First-principles data

Compound  Space group  System  Functional  Closest silicon–selenium distance, charge state +2 [Å]  Distance of the Si atom from the lattice site, charge +2 [Å]  Closest silicon–selenium distance, charge state 0 [Å]  Distance of the Si atom from the lattice site, charge 0 [Å]
ordered Mg₀.₁₂₅Zn₀.₈₇₅Se  No. 216  Si dopant on a Zn site (SiZn), ordered alloy, 24g, Se×4 at 2.46 Å on average  DD-RSH-CAM  2.30  0.00  2.40  1.53